formula  space group  system  functional  mean density of states in a window of roughly ±0.4 eV centred on EF [states/eV per atom]
trigonal Ge7C  P-3m1  carbon-site boron, dopant: B, 16.7%  optB86b-vdW  0.117